compound & space group & theory & remark & formation energy [eV atom⁻¹] \\
\hline
trigonal calcium iron oxide (Ca$_2$FeO$_3$) & P-3m1, No. 164 & r2SCAN & - & -2.53 \\
rhombohedral nickel boride (NiB$_4$) & R-3m, No. 166 & optB88-vdW & doubtful: it includes the strain energy of another functional's geometry & 0.00 \\
cubic GePtSi & F-43m, No. 216 & TM & - & -0.04 \\
LaAu2ZnAl2 & P-3m1 & HSE06 & - & -0.61 \\
rhombohedral AuCNS & R3m, No. 160 & PBEsol & - & 0.47 \\
orthorhombic C$_3$Hf$_4$O & Cmmm, No. 65 & r2SCAN+rVV10 & - & -1.62 \\
orthorhombic F$_7$HMgSrZn$_2$ & Amm2, No. 38 & r2SCAN & - & -2.84 \\
tetragonal Au$_2$BeSe$_4$Si & I-42m, No. 121 & HSE06 & - & -0.29 \\
VNi2Si3 & P-4m2 & RPA@r2SCAN & - & -0.25 \\
monoclinic CdCu$_2$S$_3$SeSi & Cm, No. 8 & PBEsol & - & -0.50 \\
TiWRhAl3 & Amm2 & SevenNet-0 (machine-learned potential) & - & -0.57 \\
tetragonal mercury tin arsenide (HgSnAs$_2$) & I-42d, No. 122 & MACE-MPA-0 (machine-learned potential) & - & 0.01 \\
Ti3Hf & Amm2 & WC & doubtful: it includes the strain energy of another functional's geometry & 0.05 \\
Cd2OTe & Pnma & PBEsol & - & -0.59 \\
cubic V$_4$FeW$_3$ intermetallic & Im-3m, No. 229 & PBEsol & - & -0.09 \\
SrRh2P2 & P3221 & SevenNet-l3i5 (machine-learned potential) & - & -1.04 \\
Ca4Co2NiPtN4 & Fmmm & HSE06 & - & -0.49 \\
tetragonal Ti$_2$MoAl intermetallic & P4/mmm, No. 123 & SCAN+rVV10 & - & -0.38 \\
cubic TaMoNiAl intermetallic & F-43m, No. 216 & PBEsol & - & -0.15 \\
tetragonal hafnium titanium zirconium nitride (HfTi$_4$ZrN$_6$) & P4/mmm, No. 123 & r2SCAN+SOC & doubtful: it includes the strain energy of another functional's geometry & -1.90 \\
tetragonal ordered Mg$_{0.5}$Hg$_{0.5}$Se & I-42d, No. 122 & BEEF-vdW & - & -0.67 \\
orthorhombic As$_3$Ga$_2$In$_2$Sb & Amm2, No. 38 & PET-MAD-S 1.6 (machine-learned potential) & - & -0.33 \\
orthorhombic NiCu$_3$ intermetallic & Pmmm, No. 47 & HSE06 & - & 0.07 \\
hexagonal Y$_3$NiCu$_2$Al$_3$ intermetallic & P-62m, No. 189 & TM & doubtful: it includes the strain energy of another functional's geometry & -0.48 \\